DFT results

rearranged form of bare monoclinic HfO2(001), then modified (added HCl: 0.9 per nm²), recoil ejection of OH from the surface, kick along the outward normal to the group OH as a whole, which has 2 O-Hf bonds to the surface and whose O lies 0.94 Å below the highest atom, 1.06 nm² cell at 0 K, one trajectory after a recoil of 7.646 eV
functional: r2SCAN molecular dynamics
magnetization integrated over the atomic spheres of the OH at 73.22 fs: 0.53 Bohr magnetons